Cr(BF4)F in C2/c was studied in r²SCAN+U, where its mean Bader charge (Cr) equals 1.64 e, its mean Bader charge (B) equals 2.52 e and its mean Bader charge (F) equals -0.83 e.
Within r²SCAN, Sc3PSe2 in Immm is found to have a nearest neighbours (Sc–P) of 2.58 Å and a nearest neighbours (Sc–Se) of 2.70 Å.
Within r²SCAN, La4Sn2O in P21/m is found to have a states at the Fermi level of 0.38 per eV per atom.
LiGaV4O8 in I-4 was studied in HSE, where its calculated band gap equals 2.71 eV.
Cs2AgVSe4 in Fddd was studied in r²SCAN+rVV10 shifted to the HSE06 gap, where its refractive index at long wavelengths equals 2.32, its electronic permittivity equals 5.37, its refractive index at 589 nm equals 2.70, its birefringence at long wavelengths equals 0.137, its birefringence at 589 nm equals 0.180 and its onset of direct absorption at 1 per μm equals 2.25 eV.
Pd6Ag5Ga in Immm was studied in r²SCAN, where its states at the Fermi level equals 0.24 per eV per atom.
Au4In2Si in P21/m was studied in r²SCAN, where its mean Bader basin volume (Au) equals 23.5 Å³, its mean Bader basin volume (In) equals 19.4 Å³ and its mean Bader basin volume (Si) equals 12.3 Å³.
Within r²SCAN+rVV10, Zr2PS2 in R-3m is found to have a volume of 21.0 Å³/atom.
Within r²SCAN, Y2IrAu in P4/mmm is found to have a wavelength (dip in reflectance) of 430 nm and a reflectance (dip in reflectance) of 33 %.
C11H12N4O8Zn2 in P-1 was studied in r²SCAN+rVV10, where its mean Bader basin volume (Zn) equals 10.0 Å³, its mean Bader basin volume (C) equals 7.6 Å³, its mean Bader basin volume (O) equals 15.5 Å³, its mean Bader basin volume (N) equals 12.6 Å³ and its mean Bader basin volume (H) equals 4.8 Å³.
Within r²SCAN, ZrTa2Nb3 in P4/mmm is found to have a states at the Fermi level per eV per atom of its element (Zr 4d) of 1.45, a states at the Fermi level per eV per atom of its element (Ta 5d) of 1.14 and a states at the Fermi level per eV per atom of its element (Nb 4d) of 1.37.
CaMnPdGe2 in I-4m2 was studied in r²SCAN, where its volume equals 18.6 Å³/atom.
Within r²SCAN, Ca3Pt2 in P-3m1 is found to have a unscreened plasma energy of free electrons of 3.16 eV, a least unscreened plasma energy over polarisations of 3.03 eV, a lowest plasmon of 10.16 eV, a plasmonic quality −ε1/ε2 at 633 nm of 0.15, a sunlight absorbed by an opaque piece of 46 % and a daylight through a 10 nm film of 45 %.
Within r²SCAN, Ni6Cu2N in Fm-3m (remark: metallic, and in good metals electrons carry most of the heat) is found to have a bulk over shear modulus of 3.02, a longitudinal sound speed of 5.92 km/s, a transverse sound speed of 2.83 km/s, a mean sound speed of 3.19 km/s, a Debye temperature of 437 K and a minimum lattice thermal conductivity of 1.4 W/(m K).
Pt5InTe in P4/mmm was studied in r²SCAN, where its states at the Fermi level equals 0.44 per eV per atom.
Within r²SCAN, Li2BaSbH in Cmcm is found to have an energy above hull of 29 meV/atom, a cohesive energy of 2.86 eV/atom, a density of 4.21 g/cm³ and a formation energy with spin-orbit coupling of -0.849 eV/atom.
Within r²SCAN, LiGa2SbO6 in C2/c is found to have a volume of 11.1 Å³/atom.
Within r²SCAN, HfTiSi2As2 in P4mm (remark: metallic, and in good metals electrons carry most of the heat) is found to have a bulk over shear modulus of 1.41, a longitudinal sound speed of 5.98 km/s, a transverse sound speed of 3.61 km/s, a mean sound speed of 3.99 km/s, a Debye temperature of 465 K and a minimum lattice thermal conductivity of 1.1 W/(m K).
CaGa3(BO3)4 in R32 was studied in r²SCAN (remark: metallic, and in good metals electrons carry most of the heat), where its bulk over shear modulus equals 2.71, its longitudinal sound speed equals 7.92 km/s, its transverse sound speed equals 3.94 km/s, its mean sound speed equals 4.42 km/s, its Debye temperature equals 616 K and its minimum lattice thermal conductivity equals 1.9 W/(m K).
Mg6In5Sn in Immm was studied in r²SCAN, where its shear modulus equals 18.6 GPa, its Young's modulus equals 49.4 GPa, its Poisson ratio equals 0.33, its density equals 5.09 g/cm³, its hydrostatic bulk modulus equals 47.2 GPa and its universal anisotropy index equals 0.29.
Rh3SBr7 in P3m1 was studied in r²SCAN+rVV10, where its energy of formation equals -0.55 eV/atom.
Within r²SCAN, Sr3Cu4Sn4 in I-43m is found to have a states at the Fermi level of 0.44 per eV per atom.
BiMgS2Cl in C2/m was studied in HSE, where its calculated least direct gap equals 3.30 eV, its calculated band gap with spin-orbit coupling equals 2.53 eV and its calculated least direct gap with spin-orbit coupling equals 2.66 eV.
Within r²SCAN, Pd4PtIn5 in P4/mmm (remark: metallic, and in good metals electrons carry most of the heat) is found to have a bulk over shear modulus of 4.35, a longitudinal sound speed of 4.00 km/s, a transverse sound speed of 1.68 km/s, a mean sound speed of 1.90 km/s, a Debye temperature of 217 K and a minimum lattice thermal conductivity of 0.61 W/(m K).